DFT results

SrCa3Ag4 (Pmm2), Zn substituting for Ag (next to 2 Ag, 6 Ca and 1 Sr), 1 in 16
functional: r2SCAN+SOC
density of states within about 0.4 eV of the Fermi level: 0.548 states/eV per atom

S₄SnZr (Pmc2₁, no. 26)
functional: HLE17
hole mass (harmonic mean over directions): 1.162 m_e

CaNi₅Sc₄ (P4/mmm, no. 123), (110) facet, 6.7 Å film
functional: HSE06
remark: doubtful: it includes the strain energy of another functional's geometry
surface energy: 1.24 J/m²

AlIrLiTa (F4̄3m, no. 216)
functional: r2SCAN
lattice constant a: 6.128 Å